Crystal & Space group & System & Method & Remark & Result \\
\hline
amorphous Ga-Zn oxide (Ga:Zn = 1:5) & - & O atom (bonded to 1 Ga and 2 Zn; to 1 Ga and 3 Zn without the defect; 3.26 Å from the defect) at an O vacancy holding two H (charge 0; as two H on metals; the missing O was bonded to 2 Ga and 1 Zn; nearest metals Ga at 1.8 Å, Zn at 2.0 Å, Ga at 2.8 Å, Zn at 3.2 Å and Zn at 3.3 Å) & LAK on r2SCAN geometries & such values missed their lab check; a learned potential made the glass; includes a lasting rearrangement of the glass & ¹⁷O quadrupolar coupling constant C_Q 2.70 MHz \\
diffusion of the pair of substitutional Nb and a vacancy on Al sites along the Σ3 (111)[1-10] symmetric tilt grain boundary in CsCl-type IrAl & - & - & r2SCAN & not checked against measurements & ΔEm ([1-10]) 2.26 eV; ΔEm ([11-2]) 2.26 eV; lowest activation energy for migration along the boundary minus that in the bulk -1.63 eV; migration barrier in the easiest direction minus the bulk's, plus the segregation energy -2.21 eV \\
chlorinated α-Al2O3(0001), with 5.1 terminal Cl and 5.1 bridging OH per nm² & - & recoil ejection of OH from the surface, COM kick to OH along the outward normal, E_recoil = 10.66 eV, 3 O-Al bonds to slab, group's O at depth 2.63 Å from topmost atom, A_cell = 1.37 nm², T = 0 K, one run & r2SCAN molecular dynamics & - & increase in potential energy at t = 63.67 fs 8.37 eV; increase in potential energy at t = 78.91 fs 8.19 eV; increase in potential energy at t = 94.5 fs 8.36 eV \\
HfSiO4 & I41/amd & Bi on Hf's site, net spin 1 μB at charge 0 and 0 μB at charge -1 & HISS & such values missed their lab check & emission FWHM at 0 K for electron capture in charge state 0 0.64 eV; emission bandwidth at 0 K for hole capture by a center of charge -1 0.58 eV \\
one Br atom on free-standing pristine graphene & - & at the transition state for passing through & rev-vdW-DF2 on r2SCAN+rVV10 geometries & bonds of the sheet break open & net spin magnetic moment μs 1 Bohr magnetons \\
4H-SiC & P6_3mc & O_C-Al_Si, 4H polytype, charge -1, on the Si site with 4 C at 1.88 to 1.89 Å and the C site with 4 Si at 1.88 to 1.90 Å, atom: Al with 1 O at 1.91 Å and 3 C at 1.97 to 2.02 Å, part of the defect & r2SCAN & - & Al Bader charge q (ground state) 2.30 e \\
product complex of the gas-phase protonolysis Nb(N(CH3)2)5 + HCOOH → Nb(N(CH3)2)4(HCOO) + HN(CH3)2 & - & spin singlet & PBE0-D3(BJ)//ωB97X-D3(BJ) & not checked against measurements & H(298 K) − ΣH(free reactants, 298 K) -122.4 kJ mol⁻¹ \\
the reaction SiH3CH3* → CH3* + SiH3* on Co/Si-terminated CoSi(100) precovered with 13.7 Si per nm² & - & 1.17 nm² cell & r2SCAN+rVV10//rev-vdW-DF2 & not checked against measurements; the slab's lower magnetic state isn't used & ΔrE for separately adsorbed species -1.15 eV \\
t-PbZr0.5Ti0.5O3(001) (space group P4mm) between Ir-terminated IrAl(001) electrodes in short circuit & - & 16 cation planes thick, ending in (Zr,Ti)O2 below and PbO above, ordered alloy, CsCl-type IrAl strained to fit the film, abrupt single-domain model, polarized toward the top interface & LDA on r2SCAN+rVV10 geometries & the same calculation in HSE06 missed its lab check; the electrode is strained by up to 5.7%; sensitive to the k-mesh & electron injection barrier at the electrode from which the polarization points away 0.97 eV; electron Schottky barrier height with polarization pointing toward the interface 0.89 eV; p-type SBH (polarization away from the interface) 1.37 eV; hole SBH at the interface on the head side of the polarization vector 1.45 eV \\
gaseous Ga(O2CH)2 & - & name: bis(formato)gallium & G0W0@ωB97X-D3(BJ)//ωB97X-D3(BJ) & not checked against measurements & binding energy of the occupied level numbered 1 from the HOMO, degenerate sets counted once 8.7 eV; binding energy of the occupied level numbered 2 from the HOMO, degenerate sets counted once 11.6 eV; binding energy of the occupied level numbered 3 from the HOMO, degenerate sets counted once 11.9 eV; binding energy of the occupied level numbered 4 from the HOMO, degenerate sets counted once 12.0 eV; binding energy of the occupied level numbered 5 from the HOMO, degenerate sets counted once 12.3 eV; binding energy of the occupied level numbered 6 from the HOMO, degenerate sets counted once 12.7 eV \\
Si2N2O & Cmc2_1 & Bi_Si defect, charge 0, spin 1/2, about C1 symmetry, nucleus: Si with 1 O at 1.63 Å and 3 N at 1.68 to 1.72 Å, 4.67 Å from the atom with the most spin & HSE06 & the isotropic part lacks core polarization & weakest principal silicon-29 hyperfine coupling 7.96 MHz; intermediate-magnitude principal value of the ²⁹Si hyperfine tensor 9.73 MHz; largest-magnitude principal component of A(²⁹Si) 10.2 MHz \\
slab model of the antipolar orthorhombic Pbca Hf0.5Zr0.5O2 (211) surface (free-standing, 5 cation layers) & - & Miller indices referred to a 10.0 × 5.2 × 5.1 Å cell, alternating Hf and Zr planes, under +3% biaxial strain, clean surfaces & PBEsol on r2SCAN+rVV10 geometries & not checked against measurements & E_bulk(parent crystal, same strain) − E_bulk(monoclinic P21/c, unstrained) 112.9 meV per cation \\
H abstraction from adsorbed Mo((CH3)3CN)2(N(CH3)2)2, giving Mo(CH3C(CH2)(CH3)N)((CH3)3CN)(N(CH3)2)2* and H*, on Mo(110) at a CH3 precoverage of 5.7 nm⁻² & - & surface cell area 1.75 nm² & RPBE//rev-vdW-DF2 & getting through the layer probably has a higher barrier; it binds differently on the clean surface & ΔEa,app (covered − clean), with gas-phase reference states 4.93 eV \\
antipolar Pbca-HfO2 with 3.12% of the host cations replaced by magnesium and 3.12% by tungsten & - & 0 GPa, Hf30MgWO64 quasirandom supercell, single configuration & r2SCAN+rVV10 & - & effective coordination number around O 3.4; mean interatomic distance from O to its bonded neighbors 2.122 Å \\
substitutional In impurity at a lattice site 4.4 Å beneath the (10-11) surface of Ru & - & - & r2SCAN+rVV10 on rescaled rev-vdW-DF2 geometries & the same calculation in rev-vdW-DF2 missed its lab check on pure metals & ΔE_sub (In from InH3(g) − 3/2 H2(g), Ru to Ru(s)) -1.11 eV \\
clean CoSi2(111) surface with Si–Co–Si trilayer termination & - & surface Co atom (bonded to 7 Si, and to P of the adsorbate; 0.2 Å below the adsorbate-free surface's top heavy atom) beside intact adsorbed PCl3, surface coverage 0.91 nm⁻² & r2SCAN+rVV10 & at best metastable, as a reacted form is lower & shortest Co–Si bond length 2.29 Å; longest Co–Si bond length 2.63 Å; bond length between surface Co and adsorbate P 2.09 Å \\